DFT results

Q: What does DFT (LDA) give for MgPbSn4Se6 [P2/m] (+1.2% shear strain between [001] and [010])?
A: The energy relative to the unstrained cell is 0.533 meV/atom and the shear stress is 0.567 GPa.